DFT results

Within rev-vdW-DF2, solid Ti2(C7H17N2O)2(OiPr)6 (C7H17N2O has SMILES CN(C)CC([O-])CN(C)C) (molecular crystal, space group C2/c, 4 formula units per primitive cell, hypothetical packing copied from the Zr analogue, an ordered model of a disordered crystal) is found to have a mean Ti-O bond length of 1.980 Å, a mean Ti-N bond length of 2.934 Å, an average bridged Ti–Ti distance of 3.029 Å, a shortest intermolecular nitrogen–hydrogen contact distance of 2.37 Å, a shortest intermolecular carbon–hydrogen contact distance of 2.68 Å and a shortest intermolecular H···H distance of 2.21 Å.